Within r2SCAN+rVV10 with HSE06 band edges, P6422 TaSi2(10-10) on Pm-3m Ca3SnO(110) (remark: this method failed a lab check: a barrier's change between two metals on one substrate) is found to have a ΦBn of 0.667 eV and a ΦBp of -0.427 eV. a film of Nb3Se4(10-10) on SiO2(001) [I-42d] was studied in r2SCAN+rVV10, where its d_min (film–substrate) equals 2.28 Å and its interface dipole equals -4.57 eV. a film of Pt2Si(101) on TiAlN2(001) [rock salt (100)] was studied in r2SCAN+rVV10, where its work of separation equals 2.50 J m⁻², its d_min (film–substrate) equals 2.20 Å and its Φ(Pt2Si) − Φ(TiAlN2) equals 3.42 eV. Within r2SCAN+rVV10 with HSE06 band edges, PtTeSe/PdSe2 bilayer is found to have a CBO (PtTeSe relative to PdSe2) of -0.703 eV. a Li3NbO4(100)/zinc-blende BN(100) stack was studied in r2SCAN+rVV10 with HSE06 band edges, where its VBO (Li3NbO4 relative to BN) equals -2.76 eV and its CBO (Li3NbO4 relative to BN) equals -3.06 eV. Within r2SCAN+rVV10, a film of Mg(0001) on Bi2TeO5(100) is found to have a d_min (film–substrate) of 2.03 Å and an interface dipole of 0.696 eV. a film of NiSb(10-11) on SiC2N4(110) was studied in r2SCAN+rVV10, where its d_min (film–substrate) equals 1.90 Å and its interface dipole equals -1.13 eV. a SiC(100) [F-43m]/Cu2CdSiTe4(001) stack was studied in r2SCAN+rVV10 with HSE06 band edges, where its VBO (SiC relative to Cu2CdSiTe4) equals -0.758 eV and its CBO (SiC relative to Cu2CdSiTe4) equals 0.326 eV.